DFT results

gaseous Te(tBu)2, name: bis(tert-butyl)tellurium by binary-encounter-Bethe (BEB) theory on Hartree-Fock orbitals with an ωB97M-V threshold (remark: not checked against measurements) => peak total electron-impact ionisation cross-section 26.7 Å², electron energy at which the ionization cross section peaks 69 eV
InP(100)-(2×2), ending in P dimers with one H each, surface P atom (bonded to H, P and 2 In; 0.4 Å below the surface's top heavy atom; one of 4 alike) by r²SCAN ΔSCF on r²SCAN+rVV10 geometries (remark: its lab check passed, but had no case like this) => P 2p3/2 CEBE (vs. vacuum, calibrated to one measured line) 134.31 eV, P 2p3/2 chemical shift referenced to the substrate's own P 2p3/2 line 1.15 eV, P 2p3/2 core-level shift excluding final-state screening, relative to the same line of the substrate 0.68 eV, final-state contribution to the P 2p3/2 core-level shift relative to the substrate peak 0.47 eV
polar orthorhombic (Pca21) HfO2 with uncompensated vacancies on 3.12% of the O sites, stress-free, Hf32O62 cell by HSE06 hybrid DFT (remark: not checked against measurements) => tr(ε^S)/3 (static, relative) 20.9, tr(ε∞)/3 4.72, static relative permittivity εr along the long axis a at constant strain 18.7, ε22(0), electronic plus ionic, at fixed strain 22.7, κ along the polar axis c (static, fixed strain) 21.5
fragmentation of an isolated CF3COOH molecule into CF3CO⁻ and OH upon electron attachment, parent molecule: trifluoroacetic acid by B2GP-PLYP-D3(BJ)//ωB97X-D3(BJ) (remark: not checked against measurements) => thermodynamic threshold (T = 0 K) 3.12 eV
IrAl(110) slab with one As atom substituted at the Ir site 4.4 Å below its Al/Ir-terminated surface by r²SCAN+rVV10 on rescaled rev-vdW-DF2 geometries (remark: the same calculation in rev-vdW-DF2 missed its lab check on pure metals) => substitution energy E_sub with AsH3 gas minus 3/2 H2 as the As reservoir and solid Ir as the Ir reservoir 3.38 eV
HCO on Rh(111) by rev-vdW-DF2 (remark: some starts fell apart, so it may be short-lived) => net QTAIM charge on the adsorbate -0.37 e, work function change upon adsorption at one adsorbate per 1.01 nm² -0.06 eV, highest unscaled harmonic adsorbate frequency ω_max 2877 cm^-1
Hf–O bond cleavage in Hf(OH)3-OHf(OH)3 (a cluster model of HfO2) by H2SO4 in aqueous solution, reactants plus 3 explicit H2O, preformed etchant complex conc. 1 M, incoming group attaches to the metal first by LC-ωPBE-D3(BJ)/SMD//B3LYP-D4 (remark: this method missed its lab check; in ωB97M-V/SMD it lies below a neighboring minimum, so is no barrier from that side; includes the metal's uptake of water; the metal may hold too few waters; forms with a further bridge, which can be much lower, were left out) => Gibbs free energy of the second transition state (H transfer) relative to the separated reactants at 25 °C -142.5 kJ mol⁻¹
4H-SiC (P63mc) with Sn on 2.78% of the C sites (1.3×10²¹ cm⁻³), periodic array of neutral dopants, site beside 4 Si (hexagonal), at the undoped r2SCAN lattice, site symmetry 3m, no spin-orbit coupling by LAK on r²SCAN geometries (remark: not checked against measurements; another form is close in energy, and other methods may prefer it; the valence band edge is ill-defined) => calculated mean energy of the lowest impurity band in the gap (above the valence band edge) 0.42 eV, calculated bottom of the lowest impurity band in the gap (above the valence band edge) 0.19 eV, calculated top of the lowest impurity band in the gap (above the valence band edge) 0.53 eV, filling of the lowest impurity band in the gap 100 %, share on Sn of the lowest impurity band in the gap 35 %, share on Sn's neighbors of the lowest impurity band in the gap 23 %